Computed values

a free-standing (111) film of 5 cation layers cut from cubic P-43m ZrO2, at -4.5% biaxial strain, bare, held to its symmetry by r²SCAN on r²SCAN+rVV10 geometries (remark: not checked against measurements) -> total energy of the uncleaved crystal at matching strain relative to that of undeformed monoclinic bulk (space group P21/c) 227.3 meV per cation
nickel disilicide in #225, diffusion of interstitial molybdenum by r²SCAN -> QTAIM (Bader) net atomic charge of Mo at the saddle point 0.12 e, transition-state molybdenum magnetic moment 0.98 μB, relaxation volume at the saddle point 24.0 Å³, shortest Mo–Si separation in the transition-state geometry 2.32 angstrom, shortest Mo–Ni separation in the transition-state geometry 2.66 angstrom
aluminium in #225, substitutional calcium by r²SCAN (remark: not checked against measurements) -> heat of solution of Ca from bulk calcium 0.64 eV
cyclo[CH(SiH3)CHCHCHCH]* on Mo/Si-terminated MoSi2 (110) (tetragonal phase) by r²SCAN+rVV10//rev-vdW-DF2 (remark: the same calculation in rev-vdW-DF2 missed its lab check on binding energies; some starts fell apart, so it may be short-lived) -> adsorption Gibbs free energy ΔG_ads(T, p) at T = 200 °C and p = 10 Pa, harmonic approximation -1.13 eV, adsorption Gibbs free energy ΔG_ads(T, p) at T = 300 °C and p = 10 Pa, harmonic approximation -0.81 eV, adsorption Gibbs free energy ΔG_ads(T, p) at T = 400 °C and p = 10 Pa, harmonic approximation -0.50 eV
amorphous multicomponent oxide with In, Ga and Zn cations in a mole ratio of 1:3:2, O vacancy holding two H (charge 0) by r²SCAN (remark: not checked against measurements; a learned potential made the glass; with the core hole its sign may differ; some sites aren't minima in HSE06; some sites include a lasting rearrangement of the glass) -> initial-state O 1s binding energy shift (averaged over O atoms within 4 Å of the defect, relative to the same atoms in the defect-free structure, mean of 8 sites) 0.03 eV, initial-state O 1s binding energy shift (averaged over O atoms within 4 Å of the defect, relative to the same atoms in the defect-free structure, minimum of 8 sites) -0.14 eV, initial-state O 1s binding energy shift (averaged over O atoms within 4 Å of the defect, relative to the same atoms in the defect-free structure, maximum of 8 sites) 0.17 eV, 1σ of the initial-state O 1s ΔBE across 8 sites (mean over O within 4 Å of the defect, vs. the same atoms without the defect) 0.09 eV
bare tetragonal SrTiO3(001), TiO2-ended, ordered monolayer of the phosphonic acid C8H19O3P (R-PO(OH)2 → RPO3H* + H*, R = octyl, H* on a surface anion), 2-molecule cell, 2.2 molecules/nm² by BEEF-vdW on rev-vdW-DF2 geometries (remark: not checked against measurements) -> reaction energy per molecule relative to the uncoated surface and gas-phase molecules (negative = favorable) -3.12 eV
zinc-blende gallium(III) arsenide in #216, cobalt-for-gallium substitution, charge -1, spin 3/2, about Td symmetry, nucleus: Co with 4 As at 2.42 Å, part of the defect and with the most spin by DD-PBE0 on HSE06 geometries (remark: not checked against measurements) -> quadrupolar coupling constant C_Q of ⁵⁹Co 0.00 MHz
abstraction reaction IrH(CO)4 + O → Ir(CO)4 + OH in the gas phase by PW6B95-D3(BJ)//ωB97X-D3(BJ) (remark: the same calculation in ωB97M-V missed its lab check on activation energies; strong spin-orbit coupling is left out) -> activation enthalpy at 298 K relative to the separated reactants on the triplet surface -9.8 kJ/mol
reaction Ru(dmpd)2* → Ru(CH3C(CH)CHC(CH2)CH3)(dmpd)* + H* on Ru(0001), dmpd: 2,4-dimethylpentadienyl by harmonic transition-state theory on RPBE//rev-vdW-DF2 -> log10 of the reverse rate coefficient in s⁻¹ per surface site at 300 °C, for unit coverages of the reacting species -5.4, log10 of the reactive sticking coefficient at 300 °C -14.2
Sn_In with added F near the a-HfO2/a-In2O3 interface, 6.6 Å from interface 1 on the amorphous In2O3 side by r²SCAN (remark: one site in one model; shallow levels aren't counted; the passivant doesn't stay bonded at the defect; includes a wider rearrangement of the stack) -> stable charge state at the VBM of amorphous In2O3 2 e, stable charge q with the Fermi energy at the amorphous In2O3 conduction-band edge 0.00 e
B GB diffusion, Σ13 (510)[001] symmetric tilt boundary in bcc Mo by PBEsol (remark: the same calculation in r2SCAN missed its lab check) -> total activation energy for diffusion along [001] 2.81 eV, total activation energy for diffusion along [1-50] 3.77 eV, activation energy in the easiest direction minus the bulk value 1.58 eV, effective boundary activation energy with segregation, Q_gb + E_seg, minus the bulk activation energy (lowest-Q direction) -2.38 eV
hexafluorobutadiene adsorbed on amorphous HfO2 with 6.7 F per nm², molecularly adsorbed at 0.84 per nm² by r²SCAN+rVV10 (remark: one small patch, and a learned potential made the glass; the surface is metastable, as it has a lower form) -> minimum F-Hf distance between adsorbate F and surface Hf 2.40 angstrom, largest Δr(C–F) upon adsorption 0.042 angstrom, largest adsorption-induced change in C-C bond length -0.011 angstrom
rutile SnO2 in P42/mnm, vacancy of Sn, net spin 1 μB at charge -1 and 2 μB at charge -2, in a metastable form at charge -1 by HSE06 (remark: may be a broken-symmetry spin state; one charge is never the lowest (negative U); such energies were too low in their lab check) -> vertical optical ionization energy, electron to the conduction band, initial charge state -2 2.12 eV, E_em for hole capture at q = -2 (vertical, if radiative) 0.74 eV
parallel bilayer of CdI2-type ZnBr2 on HfSe2 in AbC CaB stacking, stacking listed bottom to top, anions in uppercase, layers strained to a common in-plane lattice constant by HSE06-D3(BJ) on r²SCAN+rVV10 geometries (remark: not checked against measurements; sensitive to the layer spacing, which this method didn't relax) -> interlayer sliding energy measured from the AbC AbC registry 95.32 meV per unit cell
the aqueous oxidation of the Ge-Ge bond of GeH2(OH)-GeH3 (a cluster model of germanium) by H2O2 with HF, 3 further explicit waters, etchant at 1 mol/L, its parts already together, multistep oxidation by ωB97M-V/SMD//B3LYP-D4 (remark: this method missed its lab check) -> complexation free energy at 25 °C (reactant complex minus separated reactants) 16.7 kJ/mol, ΔG_IM relative to the sum of the isolated reactants (adduct intermediate, T = 25 °C) 22.2 kJ/mol, relative free energy of the product complex (PC) at 25 °C, with the sum of the isolated reactants set to zero -362.8 kJ/mol
non-crystalline Al2O3 carrying 7.2 OH per nm² of surface, C atom (in a molecule with no bond to the surface; bonded to 3 H and C) of intact adsorbed Pt(MeCp)Me3, adsorbate coverage of 0.90 per nm² by HSE06 ΔSCF on r²SCAN+rVV10 geometries (remark: not checked against measurements; one small patch, and a learned potential made the glass; the surface is metastable, as it has a lower form) -> core-level C 1s binding-energy shift (relative to C bonded to 3 H and C in gaseous Pt(MeCp)Me3) -1.18 eV
hexagonal indium(III) nitride, nitrogen vacancies, q = +1, n_def = 1 × 10²⁰ cm⁻³, no scattering by free carriers by HSE06 (partly with r²SCAN force constants) + T-matrix and Boltzmann transport (remark: the same calculation in r2SCAN missed its lab check on dopants that give free carriers; the defect's scattering is probably a little low; a lower structure may have been missed; this charge state may not be the stable one) -> lattice thermal conductivity perpendicular to the c axis at 300 K 44.0 W/m-K, lattice contribution to the thermal conductivity in the c direction at 300 K 45.3 W/m-K
reaction SiH3N(CH3)2* → SiH2N(CH3)2* + H* on Ni-terminated δ-Ni2Si(100) (axes b < a < c) precovered with 5.7 CO per nm², simulation cell of 1.05 nm² in the surface plane by optB88-vdW//rev-vdW-DF2 (remark: the same calculation in rev-vdW-DF2 missed its lab check on clean surfaces' barriers; the layer rearranges into a higher form than its reference, and a lower one may exist) -> transition-state level on the energy profile, with the gas-phase reactant as zero -1.54 eV, E_TS(covered) − E_TS(clean), both relative to the gas phase 0.44 eV
PtSe2 monolayer on a polar CuBiP2S6 monolayer, √3×√3 on 1×1, rotated 30°, polar layer strained to match, dipole switched from pointing away from PtSe2 to pointing toward it by r²SCAN+rVV10 (remark: not checked against measurements) -> energy difference per unit area (final minus initial) -1.67 meV/Å², change in the vacuum-to-vacuum electrostatic potential difference, Δ(φ_above − φ_below) 0.607 V, variation of the average electric potential at the PtSe2 atomic positions, measured from the corresponding polar-layer average 0.346 V
SiO2 on Si(001) (model 2), regular Si-Si bond with added Cl (charge 0; spin moment 1 μB; 1.0 Å into the Si from the interface; nearest its centre are Si at 0.9 Å, Cl at 1.7 Å and Si at 1.9 Å) in a stack by PBEsol on HSE06 geometries (remark: atoms' shifts narrowly missed their lab check; one small model of the interface; the named bond stays whole, and another breaks) -> defect-induced initial-state Si 2p core-level shift for one atom 4.1 Å from the defect center -0.11 eV, defect-induced initial-state O 1s core-level shift for one atom 4.5 Å from the defect center -0.11 eV, defect-induced initial-state Si 2p core-level shift for one atom 4.7 Å from the defect center 0.01 eV, defect-induced initial-state O 1s core-level shift for one atom 4.7 Å from the defect center 0.01 eV, defect-induced initial-state Si 2p core-level shift for one atom 4.9 Å from the defect center 0.00 eV, defect-induced initial-state O 1s core-level shift for one atom 5.0 Å from the defect center -0.08 eV
thermal ALD of CuAl on Al/Cu-terminated η2-CuAl(001) (axes b < c < a) from Cu(dmap)2, then AlH(CH3)2, doses: 10 Pa for 2 s then 100 Pa for 10 s, with 5 s purges, dmap: 1-dimethylamino-2-propoxide by a mean-field microkinetic model on optB88-vdW//rev-vdW-DF2 (worse than guessing on published processes) (remark: this model missed its lab check; the window may not be saturated; growth from the precursor alone may be false; the precursor already loosens a ligand as it lands; the model has no sink for the precursor's carbon, so any that stays limits growth; saturation is unsure, as dense layers rebuild the surface; a dose's limit may be the assumed depth at some temperatures) -> lower bound of the atomic layer deposition temperature window, scanned over 50–400 °C 75 °C
aqueous oxidation of the Si-Ge bond of SiH-Ge at a corner of a ten-atom cage cut from silicon and capped with H, as on a (111) face, with Si elsewhere (a cluster model of SiGe) by peracetic acid, single-step oxidation in 1 M etchant, 3 extra water molecules treated explicitly by ωB97M-V/SMD//B3LYP-D4 (remark: this method missed its lab check) -> electronic energy of the pre-reaction complex with respect to the separated reactants -33.8 kJ/mol, electronic energy of the transition state relative to the separated reactants (Si-O forms, Ge-O forms, Si-Ge breaks, O-O breaks and H transfer) 65.9 kJ/mol, electronic energy of the exit-channel complex relative to the separated-reactant asymptote -438.0 kJ/mol
interstitial H in amorphous In-Ga oxide (In:Ga = 2:1) by HSE06 (relaxed in HSE06) (remark: a learned potential made the glass; the activation energy is too high, to judge by measurements) -> standard deviation across samples of the long-range diffusion barrier starting from the lowest-energy site, charge +1 0.11 eV
C-type scandium(III) oxide, phosphorus at an interstitial site, at the lowest point of the migration energy curve by PBEsol (remark: a rival form or path lies close; not checked against measurements) -> charge-state -1 relaxation volume, Fermi level pinned to the valence band edge 16.8 Å³, Ω_rel for q = -1 with E_F at the conduction-band minimum 15.8 Å³
H3PO4-mediated Si–O bond hydrolysis in Si(GeH3)3–OH (SiGe cluster model) in water, 3 additional explicit water molecules, 1 M etchant, associative mechanism by ωB97M-V/SMD//B3LYP-D4 (remark: this method missed its lab check) -> gas-phase electronic contribution to ΔG‡ at 25 °C 28.7 kJ/mol, continuum solvation contribution to the Gibbs energy of activation at 25 °C -12.3 kJ/mol, ΔZPE‡ at 25 °C 1.3 kJ/mol, thermal enthalpy contribution to the Gibbs free energy of activation at 25 °C -0.3 kJ/mol, entropic barrier −TΔS‡ at 25 °C 59.3 kJ/mol
bare Ir(111), band of the antisymmetric C-H stretch of CH3 bonded to C (4 modes per cell) at the reacting site before the step ZnEt* → Zn* + Et* (earlier: ZnEt2 dissociates at its bond to Et), 1.0 nm² cell by r²SCAN+rVV10 (remark: not checked against measurements; noisy force constants) -> infrared band strength per cell for out-of-plane polarisation 29 km/mol
reactant complex of the gas-phase ligand exchange Ti(N(CH3)2)2Cl2 + AlH3 → TiH(N(CH3)2)2Cl + AlH2Cl, S = 0 by PBE0-D3(BJ)//ωB97X-D3(BJ) (remark: not checked against measurements) -> enthalpy minus the summed enthalpies of the isolated reactants, all at 298 K -134.5 kJ/mol
ZnF2(110) with one added ZnF2 unit, reaction Zn* + 2 F* + HCOOH(g) → ZnF(HCOO)(g) + HF(g) at the added Zn atom (originally bonded to 5 F), lateral cell area of 1.65 nm² by RPBE//r²SCAN+rVV10 (remark: r2SCAN+rVV10 missed its lab check on which materials etch) -> overall reaction energy per atom removed 0.71 eV
aqueous cleavage of the Si-O bond of Si(C(CH3)3)(CH3)2-OSiH3 (a cluster model of a silylated oxide or low-k film) by water (helped by H3PO4), direct mechanism with no adduct intermediate, 3 additional explicit waters, etchant concentration 1 mol/L by r²SCAN-D4/SMD//B3LYP-D4 (remark: this method missed its lab check; the change with temperature is unreliable) -> log10 k (Eyring, per bond, k in s⁻¹, 80 °C, 1 M etchant) -7.1, log10 k (Eyring, per bond, k in s⁻¹, 160 °C, 1 M etchant) -5.3
N2O* on Rh(111) at an acac precoverage of 1.9 nm⁻², 1.57 nm² cell, acac: acetylacetonate by RPBE//rev-vdW-DF2 (remark: the same calculation in rev-vdW-DF2 missed its lab check on clean surfaces) -> adsorption energy E_ads (negative = bound) 0.42 eV
amorphous In2O3, O atom (bonded to 3 In; 2.05 Å from the defect) at interstitial H (charge +1; as a hydroxyl; nearest metals In at 2.6 Å, In at 2.7 Å, In at 3.1 Å, In at 3.3 Å and In at 3.4 Å) by LAK on r²SCAN geometries (remark: such values missed their lab check; a learned potential made the glass; includes a lasting rearrangement of the glass) -> ¹⁷O C_Q 3.81 MHz
bare Si(100), with buckled dimers (p(2×2)), one impact of a neutral 5 eV F atom, incident along the normal, aimed at a point 0.1 Å from the highest Si atom, on a line that passes 0.10 Å from Si at the top and 1.82 Å from Si 1.4 Å below the top, slab at 0 K, at the moment of the greatest force on the projectile by r²SCAN+rVV10 on r²SCAN geometries (remark: not checked against measurements; one trajectory, not a mean) -> potential energy change ΔE_pot from the resting slab and far-off projectile 1.43 eV